| crystal | method | remark | result |
|---|---|---|---|
| amorphous Al41Hf34Si25 oxide | r2SCAN+rVV10 | a learned potential made the glass | material density 5.21 g/cm3 |
| amorphous Si63Sc29Al8 oxynitride with 17% N | a learned potential | - | mass density ρm 2.823 g/cm3; number density (ρN) 76.900 atoms/nm³; average cation coordination number 4.496 |
| amorphous Si59Mg24P17 oxide | r2SCAN+rVV10 | a learned potential made the glass | material density 2.503 g/cm3; Young's modulus 69.324 GPa; average cation coordination number 4.146; average distance between bonded atoms 1.711 angstrom; energy of formation ΔEf -2.856 eV atom⁻¹ |
| Hf₀.₅₇La₀.₄₃O₁.₇₈₅ glass | r2SCAN+rVV10 | a learned potential made the glass | material density 7.984 g/cm3; Young's modulus 106.287 GPa; average cation coordination number 6.635; average distance between bonded atoms 2.293 angstrom; energy of formation ΔEf -3.762 eV atom⁻¹ |
| SiAlOxNy glass (Si:Al = 75:25, O:N = 75:25) | a learned potential | - | mass density ρm 2.589 g/cm3; number density (ρN) 77.520 atoms/nm³; average cation coordination number 4.031 |
| amorphous Ta94Si6 oxide | r2SCAN+rVV10 | a learned potential made the glass | material density 7.100 g/cm3; Young's modulus 87.643 GPa; average cation coordination number 5.476; average distance between bonded atoms 1.936 angstrom; energy of formation ΔEf -3.014 eV atom⁻¹ |
| Zr₀.₇Pb₀.₃O₁.₇ glass | r2SCAN+rVV10 | a learned potential made the glass | material density 6.417 g/cm3; Young's modulus 85.939 GPa; average cation coordination number 5.928; average distance between bonded atoms 2.213 angstrom; energy of formation ΔEf -3.101 eV atom⁻¹ |
| As₀.₂₉Te₀.₅₆Se₀.₁₅ glass | r2SCAN+rVV10 | a learned potential made the glass | material density 5.28 g/cm3 |